| Formula | Case | Method | Remark | Hf 4f7/2 BE (vs. E_vac of the adsorbate-free surface, one-point calibration to experiment) [eV] |
|---|---|---|---|---|
| (-111)-oriented monoclinic HfO₂ after surface hydroxylation (2.3 × 10¹⁴ terminal and 2.3 × 10¹⁴ bridging OH groups/cm²) | surface Hf atom (bonded to 6 O, and to N of the adsorbate; 1.8 Å below the adsorbate-free surface's top heavy atom) beside intact adsorbed 1,2,4-triazole, adsorbed at an areal density of 0.76/nm² | HSE06 ΔSCF on r2SCAN+rVV10 geometries | its lab check passed, but had no case like this; its calibration, in a metal, may not carry over; less sure for a transition metal in a compound | 21.43 |
| hydroxylated α-cristobalite SiO₂(101) (single silanols, 4.9 OH/nm²) | Hf atom (in C12H14Hf; bonded to 10 C, and to O of the surface) of the adsorbed product of the step O-Hf(MeCp)2(OMe)* + H → O-Hf(MeCp)2* + MeOH (earlier: Hf(MeCp)2Me(OMe) binds at O-H and loses Me as CH4), adsorbed at an areal density of 0.61/nm² | PBEsol ΔSCF on r2SCAN+rVV10 geometries | its lab check passed, but had no case like this; its calibration, in a metal, may not carry over; the product may have lower forms; about the mean of a spin-split line; less sure for a transition metal in a compound | 20.64 |